{"formula": "clean Cu(100) surface", "case": "band of the antisymmetric deformation of CH3 bonded to N (3 modes per cell) at the reacting site after the step SiMe3(NMe2) → SiMe3* + NMe2*, 1.0 nm² surface cell", "xc": "r2SCAN+rVV10", "remark": "such values missed their lab check in r2SCAN+rVV10; the product may have lower forms", "intensity-weighted band center in the harmonic approximation [cm-1]": 1479, "harmonic wavenumber after deuteration (H → D) [cm-1]": 1071}
{"formula": "α-cristobalite SiO2(101) with 4.9 single silanols per nm²", "case": "band of the bend of OH bonded to Si (mixed with the bend of OH bonded to Ge; the highest in wavenumber of 3 such; one mode per cell) at the reacting site before the step Ge-O-H* + Hf(NMe2)4 → Ge-O-Hf(NMe2)3* + HNMe2 (earlier: GeCl4 binds at O-H and loses Cl as HCl, then H2O replaces the grafted group's Cl with OH, releasing HCl (three times)), 1.6 nm² cell", "xc": "PBEsol", "remark": "such values missed their lab check in r2SCAN+rVV10", "harmonic vibrational frequency [cm-1]": 1061}
{"formula": "HfO2 (amorphous, surface OH: 6.7 nm⁻²)", "case": "band of the Hf-Cl stretch of Cl bonded to Hf (one mode per cell) at the reacting site after the step O-H* + O-HfCl3* → (O)2HfCl2* + HCl (earlier: HfCl4 binds at O-H and loses Cl as HCl), 1.2 nm² surface cell", "xc": "r2SCAN+rVV10", "remark": "such values missed their lab check in r2SCAN+rVV10; one small patch, and a learned potential made the glass; the product may have lower forms; less sure, as it couples to atoms that were held", "harmonic vibrational frequency [cm-1]": 314, "harmonic wavenumber after deuteration (H → D) [cm-1]": 309}
{"formula": "clean Mo(110) surface", "case": "band of the in-plane vibration of H bonded to three Mo (mixed with the up-and-down vibration of H bonded to three Mo; 2 modes per cell) at the reacting site after the step SiH4 → SiH3* + H*, 1.1 nm² surface cell", "xc": "r2SCAN+rVV10", "remark": "such values missed their lab check in r2SCAN+rVV10; the product may have lower forms", "intensity-weighted band center in the harmonic approximation [cm-1]": 768, "harmonic wavenumber after deuteration (H → D) [cm-1]": 543}
{"formula": "Si(100)-(2×1), with one OH and one H on each dimer, and every OH on the same side of the row", "case": "band of the bend of SiH bonded to three Si (4 modes per cell) at the reacting site after the step O-H* + O-MoO2Cl* → (O)2MoO2* + HCl (earlier: MoO2Cl2 binds at O-H and loses Cl as HCl), 1.2 nm² cell", "xc": "PBEsol", "remark": "the product may have lower forms", "intensity-weighted band center in the harmonic approximation [cm-1]": 575}
{"formula": "AlAs", "case": "vacancy on the Al sublattice adjacent to interstitial H, charge -2, C3v symmetry, local vibrational mode: the 2nd highest of 2, a bend or wag of H across its bond to As, 2-fold degenerate", "xc": "RPBE at r2SCAN's lattice", "harmonic mode frequency ω (64-site supercell, Brillouin zone sampled at one point) [cm-1]": 516}
{"formula": "InGaZnO4 (amorphous, surface OH: 6.9 nm⁻²)", "case": "band of the umbrella of CH3 bonded to Ga (2 modes per cell) at the reacting site before the step O-GaMe2* + H2O → O-GaMe(OH)* + CH4 (earlier: GaMe3 binds at O-H and loses Me as CH4), 1.2 nm² surface cell", "xc": "PBEsol", "remark": "such values missed their lab check in r2SCAN+rVV10; one small patch, and a learned potential made the glass; noisy force constants", "intensity-weighted band center in the harmonic approximation [cm-1]": 1163}
{"formula": "GaAs", "case": "S replacing As adjacent to Si replacing Ga, charge 0, C3v symmetry, local vibrational mode: the highest of 3, shared by the defect's S and Si, 2-fold degenerate", "xc": "HSE06 at r2SCAN's lattice", "harmonic mode frequency ω (64-site supercell, Brillouin zone sampled at one point) [cm-1]": 349}
{"formula": "W(110) with O occupying threefold hollows at half-monolayer coverage, (2×1)", "case": "band of the symmetric Si-C stretch of CH3 bonded to Si (one mode per cell) at the reacting site after the step SiMe3(NMe2) → SiMe3* + NMe2*, 1.1 nm² surface cell", "xc": "r2SCAN+rVV10", "remark": "such values missed their lab check in r2SCAN+rVV10; the product may have lower forms", "harmonic vibrational frequency [cm-1]": 628, "harmonic wavenumber after deuteration (H → D) [cm-1]": 562}
{"formula": "clean Rh(111) surface", "case": "band of the antisymmetric Ru-C stretch of CH bonded to two C and Ru (mixed with the skeletal bend at CH bonded to two C and Ru; 2 modes per cell) at the reacting site after the step RuCp2 → Ru(C5H5)* + C5H5*, 1.0 nm² surface cell", "xc": "rev-vdW-DF2", "remark": "such values missed their lab check in r2SCAN+rVV10; the product may have lower forms", "intensity-weighted band center in the harmonic approximation [cm-1]": 319}
{"formula": "clean Ru(0001) surface", "case": "band of the C-C stretch of CH3 bonded to C (mixed with the rock of CH3 bonded to C; the higher in wavenumber of 2 such; one mode per cell) at the reacting site after the step AlMe2(OiPr) → AlMe(OiPr)* + Me*, 1.0 nm² surface cell", "xc": "PBEsol", "remark": "such values missed their lab check in r2SCAN+rVV10; the product may have lower forms", "harmonic vibrational frequency [cm-1]": 1119}
{"formula": "InP", "case": "Be replacing In adjacent to N replacing P, charge +2, Cs symmetry, local vibrational mode: the 3rd highest of 9 found about its light atoms, an asymmetric P-Be-P stretch", "xc": "r2SCAN", "harmonic frequency [cm-1]": 570, "harmonic mode frequency ω (64-site supercell, Brillouin zone sampled at one point) [cm-1]": 582}
{"formula": "β-Si3N4(0001) functionalized with NH2 at 6.0/nm² and NH at 6.0/nm²", "case": "band of the wag of NH2 bonded to Hf and Si (mixed with the Si-N stretch of NH bonded to Hf and Si; the higher in wavenumber of 2 such; 2 modes per cell) at the reacting site after the step N-H* + N-HfCl3* → (N)2HfCl2* + HCl (earlier: HfCl4 binds at N-H and loses Cl as HCl), 1.5 nm² surface cell", "xc": "rev-vdW-DF2", "remark": "such values missed their lab check in r2SCAN+rVV10; the product may have lower forms", "intensity-weighted band center in the harmonic approximation [cm-1]": 854}
{"formula": "ZnSe", "case": "interstitial H adjacent to interstitial H, charge 0, D2d symmetry, local vibrational mode: the 2nd highest of 3, mainly a rattling of the whole H2 molecule, 2-fold degenerate", "xc": "HSE06 at r2SCAN's lattice", "harmonic mode frequency ω (64-site supercell, Brillouin zone sampled at one point) [cm-1]": 690}
{"formula": "4H-SiC", "sg": "P63mc, No. 186", "case": "S replacing Si, 4H polytype, charge 0, Cs symmetry, local vibrational mode: the 3rd highest of 4 found about its light atoms, mostly of atoms other than the defect's S, in a phonon gap", "xc": "HSE06 at r2SCAN's lattice", "remark": "its lab check passed, but had no case like this", "harmonic frequency [cm-1]": 724}
{"formula": "HfZrO4", "sg": "Pc, No. 7", "case": "Si replacing Hf adjacent to Ta replacing Hf, polar orthorhombic phase, Hf and Zr in alternate (001) planes, charge +1, C1 symmetry, local vibrational mode: the highest of 3, mainly a stretch of O-Si", "xc": "RPBE at r2SCAN's lattice", "remark": "its lab check passed, but had no case like this", "harmonic frequency [cm-1]": 828}
{"formula": "Ge", "case": "substitutional Ga adjacent to interstitial H, at the measured lattice, charge 0, Cs but nearly C3v symmetry, local vibrational mode: the highest of 3, mainly a stretch of Ge-H", "xc": "HSE06", "remark": "rough, as the stretch pulls hard on its neighbours", "harmonic mode frequency ω (64-site supercell, Brillouin zone sampled at one point) [cm-1]": 2054}
{"formula": "2H-MoS2", "sg": "P63/mmc", "case": "Se on S's site next to interstitial H, 2H polytype, at the measured lattice, charge +1, C3v symmetry, local vibrational mode: the highest of 2, mainly a stretch of S-H", "xc": "PBEsol", "harmonic frequency [cm-1]": 2279}
{"formula": "clean Ir(111) surface", "case": "band of the rock of CH3 bonded to Ir (2 modes per cell) at the reacting site before the step Me* → CH2* + H* (earlier: Me is adsorbed alone), 1.0 nm² surface cell", "xc": "PBEsol", "remark": "such values missed their lab check in r2SCAN+rVV10", "intensity-weighted band center in the harmonic approximation [cm-1]": 725}
{"formula": "α-Al2O3", "case": "C replacing O adjacent to Si replacing Al, charge +2, C1 symmetry, local vibrational mode: the only one, shared by the defect's C and Si", "xc": "RPBE at r2SCAN's lattice", "remark": "its lab check passed, but had no case like this", "harmonic mode frequency ω (80-site supercell, Brillouin zone sampled at one point) [cm-1]": 943}
{"formula": "m-ZrO2", "case": "Ca replacing Zr adjacent to N replacing O, charge +3, at a 3-fold site of O, C1 symmetry, local vibrational mode: the highest of 3, mainly a stretch of O-N", "xc": "RPBE at r2SCAN's lattice", "remark": "its lab check passed, but had no case like this; the structure may be metastable in r2SCAN", "harmonic frequency [cm-1]": 1338}
{"formula": "AlN", "case": "Si replacing Al adjacent to a vacancy on the Al sublattice, charge 0, C1 symmetry, local vibrational mode: the only one, mainly a stretch of N-Si", "xc": "PBEsol at r2SCAN's lattice", "harmonic frequency [cm-1]": 952}
{"formula": "2H-WSe2", "sg": "P63/mmc, No. 194", "case": "P replacing Se adjacent to a vacancy on the Se sublattice, 2H polytype, at the measured lattice, charge -1, C1 symmetry, local vibrational mode: the 3rd highest of 3", "xc": "r2SCAN", "remark": "may lie within the host's longitudinal optical band", "harmonic frequency [cm-1]": 321}
{"formula": "zircon (ZrSiO4)", "case": "vacancy on the Zr sublattice adjacent to interstitial H, charge -1, C1 symmetry, local vibrational mode: the highest of 3, mainly a stretch of O-H", "xc": "HSE06 at r2SCAN's lattice", "harmonic frequency [cm-1]": 3599}